First-principles data

amorphous InGaZnO4 of low density (5.53 g/cm³), O atom (bonded to 1 In, 1 Ga and 1 Zn; 2.99 Å from the defect) at interstitial H (charge -1; as a hydroxyl; nearest metals Zn at 2.5 Å, Ga at 2.6 Å, In at 2.7 Å, Zn at 2.8 Å and Ga at 3.0 Å) / r2SCAN (remark: such values missed their lab check; a learned potential made the glass; the structure isn't a minimum in HSE06; metals trap two of the electrons, and in HSE06 such forms are almost never as stable as charge +1; includes a lasting rearrangement of the glass) / quadrupole coupling C_Q of ¹⁷O: 4.35 MHz / field-gradient asymmetry η: 0.27